Simulation summary

* EuRhGa [P4/nmm]: DFT (PBEsol) (remark: without LO-TO splitting) top optical phonon 231 cm-1
* PbSe2 [Pa-3], +2.4% equibiaxial strain in (111): DFT-LDA (remark: without LO-TO splitting) top optical phonon 260 cm-1
* BaMgCu2P2 [P-3m1], +1% biaxial strain in the (11-20) plane, other dimensions held: PET-MAD-S 1.6 (machine-learned potential) (remark: without LO-TO splitting) top optical phonon 264 cm-1
* Hf2RuPd [Fm-3m]: WC (remark: without LO-TO splitting) top optical phonon 157 cm-1
* BaSrAg2P2 [P-3m1]: vdW-DF2 (remark: without LO-TO splitting) top optical phonon 185 cm-1
* HfZrW2V4Ge4 [I4mm]: HSE06 hybrid DFT (remark: without LO-TO splitting) top optical phonon 348 cm-1
* HgBe3STe3 [Amm2]: DFT (PBEsol) (remark: without LO-TO splitting) top optical phonon 529 cm-1
* Ta3CuZn2 [P4/mmm]: HSE06 hybrid DFT (remark: without LO-TO splitting) top optical phonon 229 cm-1
* Cd2HgBe2Se5 [R3m], on the lattice of Cd2HgBe2S5: SevenNet-0+D3(BJ) (machine-learned potential) (remark: without LO-TO splitting) top optical phonon 485 cm-1
* SrCaBr2 [R-3m], +1.5% axial strain in the [1-100] direction: r2SCAN meta-GGA (remark: without LO-TO splitting) top optical phonon 151 cm-1
* Zr2InAl [P4/mmm]: HISS (remark: without LO-TO splitting) top optical phonon 309 cm-1
* Sn6STe5 [P-3m1], at 2 GPa: r2SCAN meta-GGA (remark: without LO-TO splitting) top optical phonon 190 cm-1